Computed values

r²SCAN+rVV10 run on hydroxylated (101) face of α-cristobalite SiO2 with 4.9 OH nm⁻² present as single silanols, band of the bend of OH bonded to Si (mixed with the C-C stretch of CH3 bonded to C; the lower in wavenumber of 2 such; 2 modes per cell) at the reacting site after the step O-SiMe3* + SiH2(NEt2)2 → O-SiH2(NEt2)* + SiMe3(NEt2) (earlier: SiMe3(NMe2) binds at O-H and loses NMe2 as HNMe2), A_cell = 1.6 nm² (remark: not checked against measurements; the product may have lower forms) finished: integrated IR absorption intensity per cell, polarised along the surface normal = 50 km/mol